Computed values

Compound  Symmetry  Case  Method  Result
TiNbTe  P4/nmm  on the lattice of TiNbSe  rev-vdW-DF2  density of states within about 0.2 eV of the Fermi level 0.777 states/eV per atom
VNiGe  P-6m2  +4.5% shear strain between [0001] and [1-100]  GGA-PBEsol  density of states within about 0.2 eV of the Fermi level 1.063 states/eV per atom; mean Fermi velocity 1.831 10⁵ m/s; energy relative to the unstrained cell 6.577 meV/atom; shear stress 3.728 GPa
Ta2Ru  C2/m, No. 12  -  r²SCAN  density of states within about 0.2 eV of the Fermi level 0.644 states/eV per atom
Ta2GaSe2  R-3m  +1.5% biaxial strain in the (0001) plane  rev-vdW-DF2  density of states within about 0.2 eV of the Fermi level 0.459 states/eV per atom; energy relative to the unstrained cell 4.513 meV/atom; mean in-plane stress, positive in tension 2.421 GPa